Simulation summary

At the PBEsol on r²SCAN geometries level, substitutional lanthanum on an titanium site in a-Ti35Al15N50 (unweighted average over sites) (remark: not checked against measurements; a learned potential made the glass; only 1 site gave a value; sites were chosen for an easy hop of the host's atom) shows a vacancy binding energy, Eb, with a neighbouring Ti vacancy (positive if attractive) of 1.93 eV and a vacancy exchange barrier with a neighboring Ti vacancy of 0.18 eV.
According to r²SCAN, substitutional gold on an titanium site in a-Ti42C17N41 (unweighted average over sites) (remark: not checked against measurements; a learned potential made the glass; some hops differ from the host atom's; some hops don't start from their lowest state; only 2 sites gave a value; sites were chosen for an easy hop of the host's atom) has a vacancy binding energy, Eb, with a neighbouring Ti vacancy (positive if attractive) of 0.04 eV.
According to RPBE on r²SCAN geometries, substitutional zirconium on an titanium site in a-TiB2 (unweighted average over sites) (remark: not checked against measurements; a learned potential made the glass; sites were chosen for an easy hop of the host's atom) has a vacancy binding energy, Eb, with a neighbouring Ti vacancy (positive if attractive) of 0.18 eV, a vacancy exchange barrier with a neighboring Ti vacancy of 1.63 eV and an Ea(vacancy hop) − Ea(Ti self-hop), from barrier difference minus vacancy binding of -0.23 eV.
At the RPBE on r²SCAN geometries level, substitutional ruthenium on an titanium site in a-Ti42Si8N50 (unweighted average over sites) (remark: not checked against measurements; a learned potential made the glass; some hops don't start from their lowest state; some hops differ from the host atom's; sites were chosen for an easy hop of the host's atom) shows a vacancy binding energy, Eb, with a neighbouring Ti vacancy (positive if attractive) of 0.15 eV.
At the r²SCAN level, substitutional bismuth on an titanium site in a-Ti47N33O20 (unweighted average over sites) (remark: not checked against measurements; a learned potential made the glass; only 2 sites gave a value; sites were chosen for an easy hop of the host's atom) shows a vacancy binding energy, Eb, with a neighbouring Ti vacancy (positive if attractive) of 0.59 eV.
According to PBEsol on r²SCAN geometries, substitutional silver on an titanium site in a-Ti42Si8N50 (unweighted average over sites) (remark: not checked against measurements; a learned potential made the glass; only 2 sites gave a value; sites were chosen for an easy hop of the host's atom) has a vacancy binding energy, Eb, with a neighbouring Ti vacancy (positive if attractive) of -0.31 eV.